DFT results

According to PBEsol, Zr6Zn4InSn intermetallic (I4/mmm, no. 139) has a formation energy per atom of -0.34 eV/atom.
At the PBEsol level, La3OP2 (Immm, no. 71) shows a formation energy per atom of -1.94 eV/atom.
At the vdW-DF3-opt1 level, SrBaAgBi intermetallic (F-43m, no. 216) shows a formation energy per atom of -0.70 eV/atom.
According to MACE-MPA-0 (machine-learned potential), the lead hafnium oxide PbHfO3 (Ima2, no. 46) has a formation energy per atom of -2.67 eV/atom.